First-principles data

Ba3Si2B6O16 (P-1, triclinic) / G0W0 from r2SCAN / calculated direct–fundamental quasiparticle gap difference (G₀W₀, electron–hole interaction neglected) 0.09 eV
CaGaSb2 (Pbam) / DFT (r2SCAN) / heat of formation -0.6 eV per atom
CsFeO2 (P21/c) / r2SCAN+U / energy lowering from the most stable collinear to a non-collinear spin structure 13.8 meV per magnetic atom / frozen-geometry noncollinear (NCL) energy gain 11.4 meV per magnetic atom / energy lowering from the most stable planar or collinear to a non-coplanar spin structure 0.0 meV per magnetic atom / energy gain ΔE of the lowest spin order identified, collinear or noncollinear, vs. the candidate's own order 13.8 meV per magnetic atom / spin-spin angle θij of the nearest noncollinear pair 136 ° / net magnetic moment per magnetic atom with unconstrained spin directions 0.00 μ_B
RuV2O6 (P21/c, monoclinic) / r2SCAN+U (remark: the magnetic order is undecided) / highest magnetic moment on any atom 0.86 μ_B / magnetization 0.25 T / magnitude of the spin polarisation P at the Fermi energy 5 % / magnetic energy difference ΔE = E_other − EFM (lowest-energy other order) -17 meV per magnetic atom
Pd2VF7 (P42/mnm, tetragonal) / r2SCAN+U / heat of formation -2.0 eV per atom
Co2Ni6Cu2H5 (P-3m1) / DFT (PBEsol) / incompressibility 211 GPa
Th2NiP2 (10-12) surface (P63/mmc, hexagonal), spin-unpolarized / DFT (r2SCAN) / γ_surf 1.5 J m⁻²
Ca2MnAl3 (P63/mmc, hexagonal) / DFT (r2SCAN) / shear modulus of elasticity 51 GPa / modulus of elasticity 118 GPa
Fr4CuGaTe4 (I222, orthorhombic) / r2SCAN+rVV10 / crystallographic density Dx 5.91 g/cm3 / energy relative to competing phases 25 meV/atom
Li2CaCrC2H2 (P63/mmc, hexagonal) / DFT (r2SCAN) / crystallographic density Dx 2.42 g/cm3 / cohesive energy 3.71 eV per atom / DOS at the Fermi level 0.214 per eV per atom
Au3IrOF4 (Cmmm, orthorhombic) / DFT (r2SCAN) / highest magnetic moment on any atom 0.54 μ_B / magnetization 0.00 T / magnitude of the spin polarisation P at the Fermi energy 0.00 % / magnetic energy difference ΔE = E_other − EFM (lowest-energy other order) -47 meV per magnetic atom
ScHf2TiGe2 (P-4m2, tetragonal) / DFT (r2SCAN) / incompressibility 124 GPa
FeSn2Ge (P-3m1, trigonal) / DFT (r2SCAN) / net magnetization 0.0 μ_B/atom
SnF4 (I4/mmm, tetragonal) / DFT (r2SCAN) / crystallographic density Dx 4.94 g/cm3 / energy relative to competing phases -529 meV/atom / cohesive energy 3.98 eV per atom; vs lab value: density 4.78 g/cm³ (tetragonal, 298 K), cohesive energy 3.69 eV per atom (heats of formation)
CoSb2S2O4F12 (P-1, triclinic) / r2SCAN+U+rVV10 / heat of formation -2.1 eV per atom
Lu2CuO4 (I4/mmm) / r2SCAN+U / heat of formation -3.0 eV per atom